Calculated properties

According to DFT (PBEsol), the Ru_Ir defect in IrNi₂Zn₄ [I4/mmm] (site fraction 1/4) has a DOS within ~0.4 eV of EF of 0.388 states/eV per atom.
According to r2SCAN+D3(BJ), P substituting for S (site 1 of 2) in In6TeS2Se3 [P3m1] (12.5% P) has a total spin magnetic moment of the cell of 1 μB and a largest local spin magnetic moment μ_spin of 0.304 μB.
According to DFT (PBEsol), the P_Ge defect in CaMgGe [Pnma] (site fraction 1/8) has a substitutional energy of -0.6 eV.
According to MACE-MPA-0 (machine-learned potential), the (112̄0) Ni₂Ga₂Al surface [P3̄m1] (film thickness 6.0 Å) has a specific surface energy of 1.3 J/m^2.
According to r2SCAN meta-GGA, a neutral Ti-on-Si antisite (site 2 of 2) in Ti2Si2MoC5 [R3m] (40-atom cell) has a DOS within ~0.4 eV of EF of 0.299 states/eV per atom.
At the r2SCAN+SOC level, Ca₂Pd₆Sb₃ [P31m] shows a DOS within ~0.4 eV of EF of 0.352 states/eV per atom.
According to MGGAC, the Vac_As× defect (site 3 of 3) in ordered Ga₀.₂Al₀.₈P₀.₄As₀.₆ [R3m] (supercell size: 70 atoms) (remark: doubtful: the moment doesn't fit the electron count, so bands are partly filled on this k-mesh) has a total spin magnetic moment of the cell of 0.660 μB and a largest local spin magnetic moment μ_spin of 0.062 μB.
According to r2SCAN+rVV10, Cu₃Pd₅Sn₃ [Cm] (remark: doubtful: the cell and its end members may not have kept one structure) has an alloy formation enthalpy from the C2/m parent compounds Pd₈Sn₃ and Cu₈Sn₃ of -44.85 meV per atom.
According to DFT (PBEsol), the Cr_Fe defect (site 3 of 4) in Mn₃Fe₄ [R3m] (with 25% chromium) (remark: not the ground state) has a DOS within ~0.4 eV of EF of 1.462 states/eV per atom, a spin polarization around the Fermi energy of 0.38 %, a total spin magnetic moment of the cell of 2.101 μB and a largest local spin magnetic moment μ_spin of 0.858 μB.
According to GAM, the (110) surface of Co2NiAg [P4mm] (7.3 Å film) has a work function Φ of 4.3 eV.
According to DFT (PBEsol), the (112̄0) Al₂C surface [P6₃/mmc] (film thickness 9.3 Å) has a specific surface energy of 1.8 J/m^2.
According to MACE-MPA-0 (machine-learned potential), a neutral In-on-Ti antisite in Ti2In2N [R-3m] (35-atom cell, from the pure elements) has a formation energy of 3.5 eV.
According to r2SCAN meta-GGA, the Pb_Mo defect (next to 3 Mo, 1 Ti and 12 V) in TiV₈Mo₃ [P3m1] (site fraction 1/9) has a length of lattice vector a of 4.985 Å, a length of lattice vector c of 8.030 Å, a doped-site bond distance d_avg, averaged over the 16 nearest neighbours of 2.974 Å and a volumetric strain based on volume per atom of 1.049 %.
According to PET-OMat-S (machine-learned potential), YZrN₂ [P4/mmm] has a bulk modulus of 191 GPa.
According to r2SCAN meta-GGA, the Ga_Si defect in HfPtSi [Pnma] (site fraction 1/8) has a length of lattice vector a of 6.573 Å, a unit cell dimension b of 3.896 Å, a length of lattice vector c of 7.550 Å, a doped-site bond distance d_avg, averaged over the 9 nearest neighbours of 2.688 Å and a volumetric strain based on volume per atom of 0.691 %.
At the HSEsol level, the (010) LaYFe₂CGe₂ surface [Cm] (film thickness 8.0 Å) shows a DOS within ~0.2 eV of EF of 0.281 states/eV per atom, a spin polarization around the Fermi energy of 32.50 % and a largest local spin magnetic moment μ_spin of 2.272 μB.